- B2 CoFe, Bi_Fe defect, 1 in every 16 substituted: DFT (PBEsol) electronic density of states near the Fermi level (within about 0.4 eV) 0.917 states/eV per atom, near-EF spin polarization -62.76 %, total spin moment ms of the cell 67.46 Bohr magnetons, highest spin moment of any atom 2.741 Bohr magnetons
- Sr2Au5Al5 [Pmmm, #47], Hg_Al defect (next to 3 Al and 5 Au), 1 in every 10 substituted: HSE06 hybrid DFT electronic density of states near the Fermi level (within about 0.4 eV) 0.324 states/eV per atom